Computed values

Within DFT (PBE), GaTa₄Te₄Se₄ (F4̄3m, no. 216) is found to have a theoretical density of 8.05 g cm⁻³, an E_compound − E_competing phases of -15 meV atom⁻¹, a cohesive energy (E_coh) of 4.84 eV per atom and a Fermi-level density of states of 0.87 per eV per atom.
Within r²SCAN+rVV10, Sc(SO₄)Br (Pnma, no. 62) is found to have a theoretical density of 3.18 g cm⁻³, an E_compound − E_competing phases of 13 meV atom⁻¹ and a cohesive energy (E_coh) of 5.09 eV per atom.
Within DFT (PBE), KZnP (P63/mmc) is found to have a theoretical density of 3.01 g cm⁻³, an E_compound − E_competing phases of -96 meV atom⁻¹ and a cohesive energy (E_coh) of 2.30 eV per atom.
Sr₂NiTaO₆ (I4/m, no. 87) was studied in r2SCAN meta-GGA, where its theoretical density equals 7.07 g cm⁻³ and its cohesive energy (E_coh) equals 6.07 eV per atom.